Calculated properties

crystal  space group  case  theory  result
TlI3(12-32) surface  P-3c1  -  r2SCAN+rVV10  specific surface energy 0.23 J/m²
Li7I8  Cm  -  G0W0 with spin-orbit coupling  theoretical energy gap 3.50 eV
CuBS2  I-42d  carriers: electrons  a thermal average over PBEsol's bands (fitted to HSE06's)  electron conductivity mass m*_c from the HSE06 band structure 0.414 m₀
ScTi2B4C  R-3m  -  DFT (PBEsol)  electrical resistivity at 300 K 8.6 uOhm cm
Ta5Re4Ni  P4/m  -  r2SCAN meta-GGA  formation enthalpy -0.40 eV/atom
HfFeSb  F-43m  double counting: fixed, bands: r2scan, kelvin: 600, wavelength: 5000  r2SCAN+DMFT at 600 K with no U on the anions and a fixed double counting  paramagnetic gap from the DMFT optics calculation 0.0 eV; DMFT reflectance at 5000 nm 84 %; DMFT absorption coefficient at 5000 nm 24.0 per μm; optical spectral weight ratio SW_DMFT/SW_band (0.5 eV cutoff) 63 %; share of incident solar energy absorbed by a flat surface in DMFT 57 %; light transmittance τ_v (metal film, thickness 10 nm, DMFT) 22 %
Ag8BrCl  Amm2  -  r2SCAN meta-GGA  width of the energy window where the principal components of Re ε differ in sign 1.40 eV; C* 12; color coordinate L* 72; redness (a*) 8; b* 9; minimum plasma energy over polarizations 0.70 eV
Rb5AlO4  Pca21  -  r2SCAN meta-GGA  shear elastic modulus 10 GPa; elastic modulus (E) 27 GPa
Nb2Co3Sn2  R3m  double counting: fixed, bands: r2scan, kelvin: 600  r2SCAN+DMFT at 600 K with a fixed double counting  resistivity change with the assumed scattering rate scaled by 0.1 36 %; κ_e(600 K) from paramagnetic DMFT 4.4 W/mK
Be2B2O5  Cm  -  r2SCAN meta-GGA  formation enthalpy -2.68 eV/atom
BaAg8(011) surface  Cmcm  -  r2SCAN meta-GGA  specific surface energy 0.71 J/m²
HgGa2Si2Se2  R-3m  start: r²SCAN  G₀W₀@r2SCAN  smallest direct quasiparticle gap from G0W0 on top of r2SCAN 1.95 eV; direct QP gap minus fundamental QP gap (G_0W_0 from r2SCAN) 0.00 eV